{"compound": "Zr5Mn4Au", "space_group": "P4/mmm", "method": "r2SCAN", "states at Fermi level with spin-orbit coupling [per eV per atom]": 0.73}
{"compound": "K₃CeU₂Te₆", "space_group": "C2/m, #12", "method": "r2SCAN+rVV10", "energy above hull [meV/atom]": 0.0, "cohesive energy [eV/atom]": 4.24, "density [g/cm³]": 5.57, "formation energy with spin-orbit coupling [eV/atom]": -1.363}
{"compound": "Mg6Rh5Cu", "space_group": "Immm", "method": "r2SCAN", "bulk modulus [GPa]": 119}
{"compound": "Sr2MgIr2Ga", "space_group": "Ibam", "method": "r2SCAN", "formation energy [eV per atom]": -0.42}